Calculated properties

1. amorphous HfO2 with 6.7×10¹⁴ OH/cm², reaction OH* + BuSH → SBu* + H2O (BuSH = butanethiol), 1.19 nm² supercell: HSE06-D3(BJ)//r²SCAN+rVV10 (remark: r2SCAN+rVV10 missed its lab check on barriers; a lower path may exist; one patch of a glass that a learned potential made) activation barrier relative to the adsorbed state 0.51 eV, transition-state energy referenced to the reactants at infinite separation -0.75 eV
2. pristine NiSi(010) in the Pnma setting, where b is the smallest lattice parameter, reaction BuSH → SBu* + H* (by S-H scission; BuSH = butanethiol), 1.13 nm² supercell: r²SCAN+rVV10 (remark: this method missed its lab check on barriers; the slab has a lower form) activation barrier relative to the adsorbed state 0.08 eV, transition-state energy referenced to the reactants at infinite separation -1.28 eV
3. OH-covered amorphous SiO2 (4.1 nm⁻²), etch step (*O)3Si(OH) + HI(g) → (*O)3SiI + H2O(g) (HI replacing OH), initial Si site coordination: 4 O at 1.59/1.61/1.64/1.65 Å, A_cell = 1.45 nm²: HSE06-D3(BJ)//r²SCAN+rVV10 (remark: r2SCAN+rVV10 missed its lab check on barriers; a lower path may exist; one patch of a glass that a learned potential made; one site of one small amorphous model; the surface is metastable, as it has a lower form) E_a from the adsorbed state 1.56 eV, energy of the TS referenced to the separated reactants 1.13 eV, reverse barrier from the adsorbed products 1.10 eV
4. bare tungsten(110), reaction SiMe2(nOct)(NMe2) → SiC11H26N* + CH3* (SiMe2(nOct)(NMe2) = (dimethylamino)dimethyl(octyl)silane), 1.48 nm² supercell: optB88-vdW//r²SCAN+rVV10 (remark: r2SCAN+rVV10 missed its lab check on barriers; crowded by its periodic images) activation barrier relative to the adsorbed state 0.82 eV, transition-state energy referenced to the reactants at infinite separation -1.24 eV
5. otherwise H-covered Si(001)-2×1, reaction CH3* + H* → CH4(g) (recombinative desorption) at facing atoms of two dimer rows (Ge-CH3 and Ge-H), 2.36 nm² cell: HSE06-D3(BJ)//r²SCAN+rVV10 (remark: r2SCAN+rVV10 missed its lab check on barriers; a state with two lone dangling bonds may have a lower, spin-polarized form) E_act, measured from the start of the reaction coordinate 2.43 eV, reverse barrier from the adsorbed products 1.15 eV
6. bare ruthenium(0001), reaction MoOF4 → MoOF3* + F*, 1.01 nm² supercell: rev-vdW-DF2//r²SCAN+rVV10 (remark: r2SCAN+rVV10 missed its lab check on barriers; a higher saddle may lie on the way; the adsorbed molecule has a nearly broken bond) activation barrier relative to the adsorbed state 0.16 eV
7. 4H-polytype SiC, (000-1) surface with bilayer steps, remaining dangling bonds terminated by H, reaction F* + H* → HF(g) (recombinative desorption) at an atom of a step's edge and a top atom bonded to it (Si-F and C-H), 2.62 nm² surface cell: r²SCAN+rVV10 (remark: this method missed its lab check on barriers; the saddle may be that of another motion) forward reaction barrier, E_a,fwd 4.13 eV, reverse barrier from the adsorbed products 0.01 eV, maximum uphill energy along the full pathway through desorption, from any state to any later one 4.45 eV
8. amorphous WO3 with 4.1 OH/nm² (model of the native oxide on W), reaction O-H* + HfCl4 → O-HfCl3* + HCl at a full inhibitor layer of acetic acid (bound by AcOH + OH* → C2H3O2* + H2O; 3.4 per nm²), less one molecule per cell,, 1.46 nm² supercell: optB88-vdW//r²SCAN+rVV10 (remark: not checked against measurements; a structure isn't fully relaxed; one patch of a glass that a learned potential made) activation barrier relative to the adsorbed state 0.86 eV
9. fluorinated α-Al2O3(0001) with 15.3×10¹⁴ F/cm², ligand transfer F* + BCl3 → Cl* + BFCl2, which hands Cl to a top Al atom (originally bonded to 3 O and 3 F; already with 1 Cl in place of as many F), 1.37 nm² surface cell: HSE06-D3(BJ)//r²SCAN+rVV10 (remark: r2SCAN+rVV10 missed its lab check on barriers; a surface atom is also pulled from its site) E_a from the adsorbed state 2.41 eV, energy of the TS referenced to the separated reactants 2.00 eV, reverse barrier from the adsorbed products 0.19 eV
10. a-Y2Si2O7, reaction Y-O + H2O → Y-OH + H-O of one molecule with one Y-O bond, reaction at one typical 2.31 Å bond, where the attacked Y has 7 O ligands and the departing O binds 1 Si and 2 Y at 87° and 127° to that bond: r²SCAN+rVV10 (remark: barely checked against measurements; a learned potential made the glass; other bonds change too; probably about 0.2 eV too low, to judge by coupled cluster on molecules; the search is unsure in glasses with a metal; the highest of 2 saddles; the H passes by way of another atom; includes the molecule's move from another atom, where it may react more easily; the attacked bond doesn't fully break) activation energy E_a from the lowest-energy pre-reaction state at the bond 0.75 eV
11. bare cubic TaN(100), distorted, reaction Ru(dmpd)2 → C14H21Ru* + H* (by C-H scission, on the surface's metal atoms; Ru(dmpd)2 = bis(2,4-dimethylpentadienyl)ruthenium), 1.54 nm² supercell: r²SCAN+rVV10 (remark: this method missed its lab check on barriers; includes a rearrangement of the surface; its electronic state is in doubt; other bonds change too; the adsorbed molecule has a nearly broken bond; the ideal slab's distortion is peculiar to this cell) activation barrier relative to the adsorbed state 0.30 eV
12. adsorbate-free Cu(111), etch step SF6(g) → F (on 2 Cu) + F (on 3 Cu) + SF4 (on 1 Cu), where the SF4 is held only through its F, with no bond from its S to the surface (SF6 breaking its S-F bond), 0.88 nm² surface cell: rev-vdW-DF2//r²SCAN+rVV10 (remark: not checked against measurements; a structure isn't fully relaxed) E_a from the adsorbed state 0.26 eV, energy of the TS referenced to the separated reactants 0.09 eV, E_b,rev 2.03 eV, effective barrier, defined as the largest rise from any state to a later state 0.26 eV